DFT results

Q: What does RPBE give for orthorhombic Hf$_{4}$ZrC$_{2}$N$_{3}$ (No. 44) (-1.5% (001) biaxial strain)?
A: The density of states within about 0.2 eV of the Fermi level is 0.233 states/eV per atom.

Task: estimate the PBE+D3(BJ) result for trigonal TaMoS$_{2}$Te$_{2}$ (No. 156).
Answer: density of states within about 0.2 eV of the Fermi level 0.616 states/eV per atom